Simulation summary

Compound, Space group, System, Theory, Result, experiment
tetragonal MgCdCo2Ni2In2, P-4m2, under 2 GPa pressure, DFT-r2SCAN, DOS near E_F (about ±0.2 eV) 0.497 states/eV per atom; spin polarization ratio near the Fermi energy -23.98 %; largest local magnetic moment (spin contribution) 1.516 μ_B, -
tetragonal Fe6AlGe, P4/mmm, -, DFT-PBEsol, calculated energy band gap 0.00 eV, -
monoclinic VNi2Ge, P2_1/m, -, DFT (LDA), DOS near E_F (about ±0.2 eV) 0.779 states/eV per atom, -
orthorhombic MnPd2, Cmcm, at the lattice parameters of MnFe2, DFT-r2SCAN, total magnetic moment per atom 1.23 μB/atom, -
Sr2YRuO6, C2/m, -, DFT-HSE06, total magnetic moment per atom 0.30 μB/atom, -
trigonal CsRbCaFeH6, P3m1, -, DFT-HSE06, bulk modulus 17 GPa, -
hexagonal YAgAl, P-6m2, -, N12, DOS near E_F (about ±0.2 eV) 0.575 states/eV per atom; relative total energy (Imm2 phase taken as zero) 24.29 meV/atom, -
monoclinic Ni5Ge, C2/m, "biaxial ε_∥ = +1%, (100) plane", DFT-r2SCAN, a 7.696 Å; lattice parameter b 3.595 Å; unit-cell parameter c 5.005 Å; calculated density 9.202 g/cm3; average nearest-neighbor distance 2.446 Å; shortest Ni–neighbor distance in the first coordination shell 2.439 Å, -
trirutile zinc tantalate, -, "biaxial ε_∥ = +1%, (100) plane", B3PW91, calculated E_g^dir 4.677 eV; median optical transition energy E_med 8.979 eV, unstrained ZnTa2O6 (Pbcn): band gap = 4.36 eV
triclinic C12H10Cl2HgN2O4, P-1, "(001) plane strained biaxially by -4.5%, remaining dimensions unchanged", rVV10, calculated energy band gap 1.91 eV, -
W3GaC2, P63/mmc, at 12 GPa, DFT-r2SCAN, volumetric strain -4.053 %, -
tetragonal Pd2Co3Pt2Ni, I-4m2, "biaxial ε_∥ = -1.5%, (100) plane", DFT-r2SCAN, unit-cell parameter c 14.37 Å; calculated density 13.27 g/cm3; average nearest-neighbor distance 2.590 Å; shortest Ni–neighbor distance in the first coordination shell 2.585 Å; longest center-to-vertex distance in the Ni coordination polyhedron 2.703 Å; lattice strain perpendicular to the (100) planes 2.210 %, -
TiTaCu5Pt, Pmm2, -3.6% biaxial strain in the (001) plane, DFT-PBEsol, DOS near E_F (about ±0.2 eV) 0.657 states/eV per atom; strain-induced change in total energy 29.65 meV/atom; mean in-plane stress (negative in compression) -10.22 GPa, -
tetragonal TiNbSb, P4/nmm, -, vdW-DF-cx, softest optical mode frequency at q = 0 (negative if unstable) 103.6 cm⁻¹, -
TiCrP, P-62m, "+2.4% biaxial strain in the (0001) plane, other dimensions held", DFT-r2SCAN, average nearest-neighbor distance 2.433 Å; shortest Cr–neighbor distance in the first coordination shell 2.314 Å; longest center-to-vertex distance in the Cr coordination polyhedron 2.873 Å, -
rhombohedral Cs2K2CdAsP, R3m, -, DFT-PBEsol, volume 40.8 Å³ per atom, -